First-principles data

[r2SCAN] BiGa3InPSb2 in #8 (remark: doubtful: it includes the strain energy of another functional's geometry): formation energy referenced to the R3m phases of InGa3PSb3 and InGa3PBi3 = 4.148 meV/atom